Computed values

hydroxylated m-ZrO$_2$($\bar{1}$11) slab with 4.5 bridge-bonded OH per nm² of surface, C atom (bonded to 2 H and 2 C) of intact adsorbed EtCOOH, θ = 0.75 nm⁻² by r2SCAN ΔSCF on r2SCAN+rVV10 geometries (remark: its lab check passed, but had no case like this; at best metastable, as a reacted form is lower; a bond of the surface opens) => core-level C 1s binding energy (from the vacuum level of the adsorbate-free surface, calibrated to one measured line) 290.22 eV
hydroxylated alpha-phase Al$_2$O$_3$ (0001) with 15.3 × 10¹⁴ bridging OH groups per cm², C atom (bonded to 3 H and N; one of 3 alike) of intact adsorbed AlH3(NMe3), θ = 0.73 nm⁻² by HSE06 ΔSCF on r2SCAN+rVV10 geometries (remark: its lab check passed, but had no case like this) => core-level C 1s binding energy (from the vacuum level of the adsorbate-free surface, calibrated to one measured line) 290.89 eV
α-cristobalite SiO2(101) with 4.9 single silanols per nm², C atom (in C6H18ClSb2Si2; bonded to 3 H and Si; one of 6 alike) of the adsorbed product of the step O-SbCl2* + Sb(SiMe3)3 → O-SbCl(Sb(SiMe3)2)* + SiMe3Cl (earlier: SbCl3 binds at O-H and loses Cl as HCl), coverage 0.61 per nm² by r2SCAN ΔSCF on r2SCAN+rVV10 geometries (remark: its lab check passed, but had no case like this; the product may have lower forms; less sure, as electrons probably drifted into a level that the hole pulls down) => core-level C 1s binding energy (from the vacuum level of the adsorbate-free surface, calibrated to one measured line) 289.52 eV
hydroxylated m-HfO$_2$($\bar{1}$11) with 2.3 terminal OH, 2.3 bridging OH and 2.3 H$_2$O per nm², C atom (in C4H12NSi; bonded to 2 H, N and C; C-N 1.48 Å, C-C 1.52 Å) of the adsorbed product of the step O-H* + SiH2(NEt2)2 → O-SiH2(NEt2)* + HNEt2, θ = 0.76 nm⁻² by HSE06 ΔSCF on r2SCAN+rVV10 geometries (remark: its lab check passed, but had no case like this; the product may have lower forms) => core-level C 1s binding energy (from the vacuum level of the adsorbate-free surface, calibrated to one measured line) 290.80 eV
pristine β-Si$_3$N$_4$(10$\bar{1}$0), C atom (bonded to 3 H and C) of intact adsorbed acetic acid, θ = 0.76 nm⁻² by HSE06 ΔSCF on r2SCAN+rVV10 geometries (remark: its lab check passed, but had no case like this; at best metastable, as a reacted form is lower; a bond of the surface opens) => core-level C 1s binding energy (from the vacuum level of the adsorbate-free surface, calibrated to one measured line) 289.95 eV
clean wurtzite ZnO(10$\bar{1}$0), C atom (in C4H10AlO; bonded to H, O and 2 C) of the adsorbed product of the step AlMe2(OiPr) → AlMe(OiPr)* + Me*, θ = 0.75 nm⁻² by r2SCAN ΔSCF on r2SCAN+rVV10 geometries (remark: its lab check passed, but had no case like this; the product may have lower forms) => core-level C 1s binding energy (from the vacuum level of the adsorbate-free surface, calibrated to one measured line) 291.61 eV
bare cubic TaN(100), distorted, C atom (bonded to 3 H and C; one of 6 alike) of intact adsorbed SiH2(NHtBu)2, coverage 0.65 per nm² by RPBE ΔSCF on r2SCAN+rVV10 geometries (remark: its lab check passed, but had no case like this; the thin slab distorts; the surface is metastable, as it has a lower form; the slab is probably too thin, so it may be 0.4 eV off; the hole is probably overscreened in this small cell) => core-level C 1s binding energy (from the Fermi level, calibrated to one measured line) 286.19 eV
clean Si(111)(2×2), adatom–rest-atom model, C atom (in C2H4O2; bonded to 3 H and C) of reacted acetic acid (inserted into a surface Si-Si bond), θ = 0.65 nm⁻² by HSE06 ΔSCF on r2SCAN+rVV10 geometries (remark: the real surface's full reconstruction is left out; other products may be lower) => core-level C 1s binding energy (from the vacuum level of the adsorbate-free surface, calibrated to one measured line) 288.93 eV